DFT results

compound	space group	case	theory	result
Si2GeSn	Pmm2	+4.5% biaxial strain in the (001) plane	GFN1-xTB (tight binding)	energy relative to the unstrained cell 25.77 meV/atom; mean in-plane stress, positive in tension 3.646 GPa
CGa4Cl6O	R3m	at 1 GPa	r²SCAN+D3(BJ)-ATM	volume 24.0 Å³ per atom
IrSc3O6	R-3	-1% biaxial strain in the (0001) plane	r2SCAN	energy relative to the unstrained cell 1.772 meV/atom; mean in-plane stress, positive in tension -2.199 GPa
Zn4AuBa5	P4/mmm	-	r²SCAN+SOC	formation energy -0.27 eV per atom
SnB2VO6	R-3	-	OFR2	magnetic moment 0.10 μB per atom
CaMnAl6	P4/mmm	-	HSE06	magnetic moment 0.43 μB per atom
CaPO3	R-3	-	r2SCAN	onset of strong absorption (10 per μm) 2.875 eV; reflectance at 589 nm 18.89 %; refractive index at 589 nm 2.537; extinction coefficient at 589 nm 0.000; refractive index at 193 nm 2.107; extinction coefficient at 193 nm 0.558
NbAlCa2O6	Fm-3m	on the lattice of Sr2AlNbO6	HSE06	mean distance to the nearest neighbour 2.086 Å; mean distance from the Ca site to its 12 nearest neighbours 2.748 Å